First-principles data

SevenNet-l3i5 (machine-learned potential) predicts that YFeGe [I4/mmm] has an elastic constant C44 of 35.83 GPa, a Poisson's ratio (Hill average) of 0.303, a longitudinal speed of sound in a polycrystal of 4.618 km/s, a transverse speed of sound in a polycrystal of 2.456 km/s and an elastic Debye temperature of 312.2 K. vdW-DF2 predicts that a (010)-oriented In<sub>3</sub>Al<sub>2</sub>P<sub>4</sub>As surface [Imm2] (8.1 Å thick) has an electron affinity of 4.11 eV. GGA-PBEsol gives a (110)-oriented Sc<sub>4</sub>Ni<sub>2</sub>GaGe<sub>4</sub> surface [C2/m] (3.8 Å thick) a surface energy of 1.77 J/m2. r2SCAN+SOC predicts that a (100)-oriented SrScPt<sub>2</sub>Zn surface [I-4m2] (6.3 Å thick) has a work function of 3.52 eV.